First-principles data

| formula | symmetry | case | functional | remark | electron effective mass [m_e] |
|---|---|---|---|---|---|
| ordered Sc0.5In0.5N | P4/mmm | -1.5% strain applied along the [001] axis | WC | - | 0.12 |
| ordered InTe0.5Se0.25S0.25 | P3m1 | +1.5% (0001) biaxial strain | DFT-r2SCAN | - | 0.08 |
| ordered BiSbS1.5Se1.5 | R3m | P = 1 GPa | PBE+D3(BJ) | doubtful: the gap is so narrow that the bands may be inverted | 0.18 |
| TiFeBiPbO6 | Imm2 | +1% (001) biaxial strain | DFT-PBEsol | - | 1.44 |
| TiSiO4 | Cmmm | - | DFT (LDA) | - | 0.81 |
| Zn5CdS6 | P3m1 | +3% biaxial strain parallel to (0001), zero out-of-plane strain | PBEsol+D3 | - | 0.14 |
| Ga2BiLaO6 | P-3m1 | - | DFT-PBEsol | - | 0.53 |
| GaInO3 | Cm | -3.6% strain applied along the [010] axis | DFT-r2SCAN | - | 0.21 |